Computed values

compound; space group; system; method; cell volume per atom [Å³/atom]
ordered W₀.₅Mo₀.₅Rh; Pmmm; -; PBEsol; 14
BeZn2Se3; P3m1; at 1 GPa; PBEsol; 20